First-principles data

crystal; case; functional; remark; result
the reaction SiH2Cl2* → SiH2Cl* + Cl* on Si-terminated NbSi2(10-12) precovered with 6.5 Br per nm²; 1.53 nm² cell; harmonic transition-state theory on RPBE//rev-vdW-DF2; "the surface itself rearranges; the layer rearranges into a higher form than its reference, and a lower one may exist; only an estimate, as no saddle converged"; "log10 of the backward rate constant in s⁻¹ (300 °C, per site at unit coverages) 6.4; log10 of the reaction probability per collision from the gas (300 °C, if the layer doesn't block it) -24.4"
iodine loss from adsorbed SiCl₃I (SiCl₃I* → SiCl₃* + I*) on the Si/Ti-terminated C54-TiSi₂(131) slab with bulk axes a < b < c; -; harmonic transition-state theory on RPBE//rev-vdW-DF2; it probably has a faster way to split; "log10 of the backward rate constant in s⁻¹ (300 °C, per site at unit coverages) -0.2; log10 of the reaction probability per collision from the gas (300 °C) 0.0"
dissociation of adsorbed AlH(CH₃)₂ into adsorbed AlH(CH₃) and CH₃ on the Al/Sc-terminated Al₃Sc(111) surface bearing 8.6 Cl atoms per nm²; lateral cell area: 1.16 nm²; harmonic transition-state theory on rev-vdW-DF2; "this method missed its lab check on clean surfaces' barriers; an adsorbed state may be short-lived"; log10 of the backward rate constant in s⁻¹ (300 °C, per site at unit coverages) 2.9
elementary step CH₂C* → CH₂* + C* on CoAl(110) with mixed Al/Co termination; -; harmonic transition-state theory on optB88-vdW//rev-vdW-DF2; the same calculation in rev-vdW-DF2 missed its lab check on barriers; log10 of the backward rate constant in s⁻¹ (300 °C, per site at unit coverages) 0.6
SiCl₂OH* dissociating to SiCl₂* + OH* on Mo/Si-terminated tetragonal MoSi₂ (110); -; harmonic transition-state theory on r2SCAN+rVV10//rev-vdW-DF2; the same calculation in rev-vdW-DF2 missed its lab check on barriers; log10 of the backward rate constant in s⁻¹ (300 °C, per site at unit coverages) 9.6
reaction Ru(CH3)Cp(CO)* → Ru(CH3)(Cp)* + CO* on Ru(0001); -; harmonic transition-state theory on r2SCAN+rVV10//rev-vdW-DF2; "the same calculation in rev-vdW-DF2 missed its lab check on barriers; an adsorbate's ring lies on the surface, and has nearly left its metal"; log10 of the backward rate constant in s⁻¹ (300 °C, per site at unit coverages) 6.2
reaction Si2H6* → 2 SiH3* on Co/Si-terminated CoSi(100) precovered with 1.9 (EtCp) per nm²; lateral cell area: 1.56 nm²; harmonic transition-state theory on rev-vdW-DF2; "this method missed its lab check on clean surfaces' barriers; the barrier may be too high, as the path starts above the reactants' lowest state; a lower path, on which other bonds change too, may exist"; "log10 of the backward rate constant in s⁻¹ (300 °C, per site at unit coverages) -1.5; log10 of the reaction probability per collision from the gas (300 °C, if the layer doesn't block it) 0.0"
reaction SiH2SiH2* → 2 SiH2* on Ni-terminated δ-Ni2Si(100) (axes b < a < c) precovered with 13.4 Si per nm²; lateral cell area: 1.05 nm²; harmonic transition-state theory on rev-vdW-DF2; "this method missed its lab check on clean surfaces' barriers; the barrier may be too high, as the path starts above the reactants' lowest state; the saddle has no imaginary mode on a rigid slab"; log10 of the backward rate constant in s⁻¹ (300 °C, per site at unit coverages) 3.8
the reaction SiCl3N(C(CH3)(NCH3))(CH3)* → SiCl2N(C(CH3)(NCH3))(CH3)* + Cl* on Sc/Si-terminated ScSi(010) (axes c < a < b); -; harmonic transition-state theory on r2SCAN+rVV10//rev-vdW-DF2; "the same calculation in rev-vdW-DF2 missed its lab check on barriers; no saddle, as the path falls straight to the products; a reactant or product has no intact minimum"; log10 of the backward rate constant in s⁻¹ (300 °C, per site at unit coverages) -10.4
hydrogenation of the surface acac ligand to Hacac* by H₂O₂*, leaving OOH*, on Pt(111); Hacac: acetylacetone (enol), acac: acetylacetonate; harmonic transition-state theory on RPBE//rev-vdW-DF2; -; log10 of the backward rate constant in s⁻¹ (300 °C, per site at unit coverages) 13.1
SiCl₄* → SiCl₃* + Cl* on Rh(100); -; harmonic transition-state theory on RPBE//rev-vdW-DF2; "the saddle is mainly another motion than the bond's breaking; further bonds break past the saddle"; "log10 of the backward rate constant in s⁻¹ (300 °C, per site at unit coverages) -5.0; log10 of the reaction probability per collision from the gas (300 °C) -11.2"
reaction Al(C2H5)(Cp)* → Al(Cp)* + C2H5* on Al-terminated Ni2Al3(10-11); -; harmonic transition-state theory on r2SCAN+rVV10//rev-vdW-DF2; "the same calculation in rev-vdW-DF2 missed its lab check on barriers; the barrier may be far too high, as the path may not begin at the reactant's lowest pose"; log10 of the backward rate constant in s⁻¹ (300 °C, per site at unit coverages) 5.0
HCHO(ads) → CH₂(ads) + O(ads) on Ti₅Si₃(0001) with mixed Si/Ti termination; -; harmonic transition-state theory on r2SCAN+rVV10//rev-vdW-DF2; "the same calculation in rev-vdW-DF2 missed its lab check on barriers; run without spin, with rev-vdW-DF2's change with spin added; the program warned about an electronic state; an adsorbed atom has sunk below the surface"; log10 of the backward rate constant in s⁻¹ (300 °C, per site at unit coverages) -17.9
bond cleavage in SiBr₂N(CH₃)₂* to yield N(CH₃)₂* and SiBr₂* on the Si-terminated HfSi(210) slab (bulk cell with b < c < a); -; harmonic transition-state theory on optB88-vdW//rev-vdW-DF2; "the same calculation in rev-vdW-DF2 missed its lab check on barriers; the barrier may be far too high, as the path may not begin at the reactant's lowest pose"; log10 of the backward rate constant in s⁻¹ (300 °C, per site at unit coverages) -0.4
the reaction CF3CHCHC(CF3)O* → CF3CCHC(CF3)O* + H* on Al/Cu-terminated θ-CuAl2(101); -; harmonic transition-state theory on r2SCAN+rVV10//rev-vdW-DF2; the same calculation in rev-vdW-DF2 missed its lab check on barriers; "log10 of the backward rate constant in s⁻¹ (300 °C, per site at unit coverages) 2.7; log10 of the reaction probability per collision from the gas (300 °C) 0.0"
reaction SiH2I2* → SiHI2* + H* on Si-terminated IrSi(011) (axes b < a < c) precovered with 4.4 PF3 per nm²; lateral cell area: 1.57 nm²; harmonic transition-state theory on optB88-vdW//rev-vdW-DF2; "the same calculation in rev-vdW-DF2 missed its lab check on clean surfaces' barriers; an adsorbed state may be short-lived; the barrier may be too low, as DFT didn't follow the whole path"; log10 of the backward rate constant in s⁻¹ (300 °C, per site at unit coverages) 2.2